First-principles data

Bi2GeTe4 (R-3m, no. 166) was studied in r²SCAN+rVV10, where its energy to create one tellurium vacancy on a crystal facet equals 1.61 eV. terbium bismuth telluride (TbBiTe3) (R3m, no. 160) was studied in r²SCAN+D4, where its energy to create one tellurium vacancy on a crystal facet equals 0.85 eV.